Calculated properties

Q: What does HSE06 ΔSCF on r2SCAN+rVV10 geometries give for an F atom (bonded to C; one of 2 alike) of intact adsorbed CF3COOH on pristine (0001) facet of α-phase Al2O3 (adsorption density 0.73 nm⁻²) (remark: its lab check passed, but had no case like this; at best metastable, as a reacted form is lower; a bond of the surface opens)?
A: The F 1s BE (vs. E_vac of the adsorbate-free surface, one-point calibration to experiment) is 693.74 eV.

Task: estimate the RPBE ΔSCF on r2SCAN+rVV10 geometries result for an F atom (bonded to Al and Ru of the surface; one of 2 alike) of reacted CF3 (split into CF (on Ru) and 2 × F (on Al and Ru)) on bare RuAl(110) (coverage 1.00 per nm²) (remark: its lab check passed, but had no case like this; other products may be lower).
Answer: F 1s BE (vs. EF, one-point calibration to experiment) 684.22 eV

Task: estimate the r2SCAN ΔSCF on r2SCAN+rVV10 geometries result for an F atom (bonded to 2 Al of the surface; one of 2 alike) of reacted NF3 (split into N (on Al and Ni) and 3 × F (on Al)) on clean (110) surface of NiAl (adsorption density 1.08 nm⁻²) (remark: its lab check passed, but had no case like this; other products may be lower).
Answer: F 1s BE (vs. EF, one-point calibration to experiment) 685.11 eV

Q: What does RPBE ΔSCF on r2SCAN+rVV10 geometries give for an F atom (in F5W; bonded to W) of the adsorbed product of the step WF6 → WF5* + F* on clean (110) surface of tungsten (adsorption density 0.88 nm⁻²) (remark: its lab check passed, but had no case like this; the product may have lower forms)?
A: The F 1s BE (vs. EF, one-point calibration to experiment) is 683.15 eV.

Task: estimate the RPBE ΔSCF on r2SCAN+rVV10 geometries result for an F atom (bonded to Mo; one of 2 alike) of intact adsorbed MoF6 on clean (110) surface of molybdenum (adsorption density 0.89 nm⁻²) (remark: its lab check passed, but had no case like this; at best metastable, as a reacted form is lower; a charge-transfer final state, so the main line may lie higher).
Answer: F 1s BE (vs. EF, one-point calibration to experiment) 683.99 eV

Task: estimate the PBEsol ΔSCF on r2SCAN+rVV10 geometries result for an F atom (bonded to 3 Hf of the surface) of reacted ClF3 (split into ClF (on O) and 2 × F (on Hf)) on clean monoclinic HfO2(-111) slab (adsorption density 0.76 nm⁻²) (remark: its lab check passed, but had no case like this; other products may be lower).
Answer: F 1s BE (vs. E_vac of the adsorbate-free surface, one-point calibration to experiment) 690.70 eV

Q: What does r2SCAN ΔSCF on r2SCAN+rVV10 geometries give for an F atom (bonded to Si of the surface) of reacted hexafluorobutadiene (split into C4F5 (on Si) and F (on Si)) on (OH + H)/Si(100)-(2×1) (one pair per dimer, all OH on one side of the row) (adsorption density 0.85 nm⁻²) (remark: its lab check passed, but had no case like this; other products may be lower)?
A: The F 1s BE (vs. E_vac of the adsorbate-free surface, one-point calibration to experiment) is 690.18 eV.

Task: estimate the r2SCAN ΔSCF on r2SCAN+rVV10 geometries result for an F atom (in F3Ge; bonded to Ge) of reacted GeF4 (split into F3Ge (on Cu) and F (on Cu)) on bare Cu(111) (coverage 1.14 per nm²) (remark: its lab check passed, but had no case like this; other products may be lower).
Answer: F 1s BE (vs. EF, one-point calibration to experiment) 684.27 eV

Q: What does PBEsol ΔSCF on r2SCAN+rVV10 geometries give for an F atom (bonded to Ta; F-Ta 1.88 Å) of intact adsorbed TaF5 on clean (0001) surface of ruthenium (adsorption density 0.99 nm⁻²) (remark: its lab check passed, but had no case like this; a charge-transfer final state, so the main line may lie higher)?
A: The F 1s BE (vs. EF, one-point calibration to experiment) is 684.06 eV.

Task: estimate the PBEsol ΔSCF on r2SCAN+rVV10 geometries result for an F atom (bonded to Si of the surface; one of 2 alike) of reacted XeF2 (split into Xe (on Ni) and 2 × F (on Si)) on clean NiSi(010) (Pnma setting, b the shortest axis) (adsorption density 0.89 nm⁻²) (remark: its lab check passed, but had no case like this; the thin slab distorts; the surface is metastable, as it has a lower form; other products may be lower).
Answer: F 1s BE (vs. EF, one-point calibration to experiment) 685.07 eV

Task: estimate the PBEsol ΔSCF on r2SCAN+rVV10 geometries result for an F atom (bonded to Si of the surface) of reacted hexafluorobutadiene (split into C4F5 (on N) and F (on Si)) on amorphous Si3N4 slab terminated by NH2 (4.3 nm⁻²) and NH (4.3 nm⁻²) (adsorption density 0.86 nm⁻²) (remark: its lab check passed, but had no case like this; one small patch, and a learned potential made the glass; the surface is metastable, as it has a lower form; other products may be lower).
Answer: F 1s BE (vs. E_vac of the adsorbate-free surface, one-point calibration to experiment) 689.65 eV

Task: estimate the r2SCAN ΔSCF on r2SCAN+rVV10 geometries result for an F atom (bonded to W, and to Ti of the surface; F-W 2.12 Å, F-surface Ti 2.05 Å; one of 2 alike) of intact adsorbed WF6 on bare C54-TiSi2(001) (coverage 0.64 per nm²) (remark: its lab check passed, but had no case like this; the thin slab distorts; the surface is metastable, as it has a lower form; at best metastable, as a reacted form is lower).
Answer: F 1s BE (vs. EF, one-point calibration to experiment) 684.00 eV

Q: What does RPBE ΔSCF on r2SCAN+rVV10 geometries give for an F atom (in F3S; bonded to S; one of 3 alike) of reacted SF4 (split into F3S (on Ir) and F (on Ir)) on clean (111) surface of iridium (adsorption density 0.98 nm⁻²) (remark: its lab check passed, but had no case like this; other products may be lower)?
A: The F 1s BE (vs. EF, one-point calibration to experiment) is 684.12 eV.

Q: What does r2SCAN ΔSCF on HSE06 geometries give for an added F atom (bonded to 1 Si at 1.61 Å; 0.2 Å into the amorphous SiO2 from the interface) at a regular Si-Si bond with added 2 F (charge 0; 1.1 Å into the Si from the interface) in a stack of Si(001) with an overlayer of SiO2 (model 2) (remark: atoms' shifts narrowly missed their lab check; one small model of the interface)?
A: The F 1s core-electron binding energy (CEBE) from the Si VBM, anchored to one measured line is 685.77 eV.

Task: estimate the PBEsol ΔSCF on r2SCAN+rVV10 geometries result for an F atom (bonded to Si of the surface; accepting an H bond from F) of reacted XeF2 (split into Xe (with no bond to the surface), HF (with H from the slab, with no bond to the surface) and F (on Si)) on 4H-SiC(0001), with one H on each top Si atom (coverage 1.02 per nm²) (remark: its lab check passed, but had no case like this; other products may be lower).
Answer: F 1s BE (vs. E_vac of the adsorbate-free surface, one-point calibration to experiment) 691.26 eV

Task: estimate the HSE06 ΔSCF on r2SCAN+rVV10 geometries result for an F atom (in BF2; bonded to B; one of 2 alike) of reacted BF3 (split into BF2 (on O) and F (on Si)) on dried a-SiO2 slab with a free OH coverage of 1.4 nm⁻² and strained Si exposed at the surface (adsorption density 0.69 nm⁻²) (remark: its lab check passed, but had no case like this; one small patch, and a learned potential made the glass; the surface is metastable, as it has a lower form; other products may be lower).
Answer: F 1s BE (vs. E_vac of the adsorbate-free surface, one-point calibration to experiment) 693.41 eV

Q: What does r2SCAN ΔSCF on r2SCAN+rVV10 geometries give for an F atom (bonded to B; one of 2 alike) of intact adsorbed BF3 on pristine am-InGaZnO4 surface (adsorption density 0.86 nm⁻²) (remark: its lab check passed, but had no case like this; one small patch, and a learned potential made the glass)?
A: The F 1s BE (vs. E_vac of the adsorbate-free surface, one-point calibration to experiment) is 691.73 eV.

Q: What does PBEsol ΔSCF on r2SCAN+rVV10 geometries give for an F atom (bonded to Zr of the surface; accepting an H bond from O; one of 2 alike) of reacted F2 (split into 2 × F (on Zr)) on (-111)-oriented monoclinic ZrO2 after surface hydroxylation (4.5 × 10¹⁴ OH/cm² in bridging sites) (adsorption density 0.75 nm⁻²) (remark: its lab check passed, but had no case like this; other products may be lower)?
A: The F 1s BE (vs. E_vac of the adsorbate-free surface, one-point calibration to experiment) is 688.54 eV.